Calculated properties

ε-Al8Fe5 was studied in PBEsol+DMFT, where its largest lasting moment of a d shell in the paramagnet equals 1.315 μB and its largest instantaneous moment of a d shell equals 2.055 μB.
The (11-20) surface of PdNi6 [R-3m] (3.8 Å film) was studied in PBEsol+DMFT, where its largest lasting moment of a d shell in the paramagnet equals 0.736 μB, its largest instantaneous moment of a d shell equals 1.041 μB and its mass enhancement of the quasiparticles equals 3.867.
Within PBEsol+DMFT, a rhenium-on-manganese substitution in PtMn3 [#221] (1 in 24) is found to have a largest lasting moment of a d shell in the paramagnet of 2.383 μB and a largest instantaneous moment of a d shell of 2.951 μB.
A manganese-on-platinum substitution in Zn3AuPt2Y3 [#157] (1 in 6) was studied in PBEsol+DMFT, where its largest lasting moment of a d shell in the paramagnet equals 3.238 μB and its largest instantaneous moment of a d shell equals 3.422 μB.
MgV2O5 [Cmcm] was studied in PBEsol+DMFT, where its largest lasting moment of a d shell in the paramagnet equals 1.018 μB and its largest instantaneous moment of a d shell equals 1.593 μB.
Within PBEsol+DMFT, the (10-10) surface of Zr2Co3Al [P63/mmc] (8.7 Å film) is found to have a largest lasting moment of a d shell in the paramagnet of 0.460 μB, a largest instantaneous moment of a d shell of 1.490 μB and a mass enhancement of the quasiparticles of 1.369.
Within PBEsol+DMFT, Ti2O3 [Immm] is found to have a largest lasting moment of a d shell in the paramagnet of 0.172 μB and a largest instantaneous moment of a d shell of 1.341 μB.
Within PBEsol+DMFT, a (1 0 0)-oriented surface of AgNiO2 (silver nickel oxide) [#12] (15.6 Å film) is found to have a largest lasting moment of a d shell in the paramagnet of 1.156 μB and a largest instantaneous moment of a d shell of 1.465 μB.
A neutral lanthanum vacancy (13-fold site) in Ni3La4Sb8 [#115] (30-atom cell) was studied in PBEsol+DMFT, where its largest lasting moment of a d shell in the paramagnet equals 0.062 μB and its largest instantaneous moment of a d shell equals 0.976 μB.
Within PBEsol+DMFT, a germanium-on-arsenic substitution (next to 6 Fe and 3 Mn) in FeMnAs [#189] (1 in 9) is found to have a largest lasting moment of a d shell in the paramagnet of 3.054 μB and a largest instantaneous moment of a d shell of 3.308 μB.
L21 AlCo2Ti was studied in PBEsol+DMFT, where its largest lasting moment of a d shell in the paramagnet equals 0.357 μB and its largest instantaneous moment of a d shell equals 1.582 μB.
FeCuCa2O3Se [#129] was studied in PBEsol+DMFT, where its largest lasting moment of a d shell in the paramagnet equals 4.593 μB and its largest instantaneous moment of a d shell equals 4.630 μB.
Within PBEsol+DMFT, WNbO4 [#109] is found to have a largest lasting moment of a d shell in the paramagnet of 0.100 μB, a largest instantaneous moment of a d shell of 1.432 μB and a mass enhancement of the quasiparticles of 1.044.
Within PBEsol+DMFT, Ni3MnCa2As4 [#21] is found to have a largest lasting moment of a d shell in the paramagnet of 3.391 μB and a largest instantaneous moment of a d shell of 3.563 μB.
Ti2Mn2NiRuAl2 [P-4m2] was studied in PBEsol+DMFT, where its largest lasting moment of a d shell in the paramagnet equals 2.556 μB and its largest instantaneous moment of a d shell equals 2.938 μB.
The (100) surface of ScCoH3 [Cmcm] (6.9 Å film) was studied in PBEsol+DMFT, where its largest lasting moment of a d shell in the paramagnet equals 0.378 μB and its largest instantaneous moment of a d shell equals 1.422 μB.